First-principles data

vacancy-compensated Ni-doped Pca2₁ ZrO₂, Ni on 3.12% of cation sites and vacancies on 1.56% of O sites, zero stress, single Zr₃₁NiO₆₃ SQS, homogeneous polarization switching via Pbcm, O ions crossing the cation planes by r²SCAN+rVV10 (remark: this method missed its lab check; real films switch at far lower fields) → ideal coercive field from the steepest point of the switching energy profile, forward 13.5 MV/cm, intrinsic coercive field from max. dE/dP along the path, backward switching 13.5 MV/cm
polar orthorhombic (Pca21) Hf0.5Zr0.5O2 with Ge on 6.25% of the cation sites, (111) film at +1% biaxial strain, one quasi-random Hf15Zr15Ge2O64 cell, uniform polarization reversal through the tetragonal structure by r2SCAN (remark: the same calculation in r2SCAN+rVV10 missed its lab check; the tetragonal structure is distorted; real films switch at far lower fields) → ideal coercive field from the steepest point of the switching energy profile, forward 8.8 MV/cm, intrinsic coercive field from max. dE/dP along the path, backward switching 8.0 MV/cm